[rev-vdW-DF2] bare monoclinic ZrO2(001) substrate, ordered monolayer of the sulfonic acid C12H26O3S (R-SO3H → RSO3* + H*, R = dodecyl, H* on a surface anion), molecules packed at 2.48 per nm², 2 to a cell (remark: this kind of calculation missed its lab check; such changes were mostly too negative; the surface may rebuild to a lower form; includes a rearrangement of the surface): coating-induced work function change Δφ from the vacuum level shift under flat-band conditions = -1.05 eV
[rev-vdW-DF2] clean rutile TiO2(110), ordered monolayer of the carboxylic acid C9H18O2 (R-COOH → RCOO* + H*, R = octyl, H* on a surface anion), molecules packed at 5.23 per nm², 2 to a cell (remark: this kind of calculation missed its lab check; sensitive to the slab's thickness; such changes were mostly too negative; not every molecule is bonded to the surface; protons moved, so the layer isn't quite the equation's product): coating-induced work function change Δφ from the vacuum level shift under flat-band conditions = -2.00 eV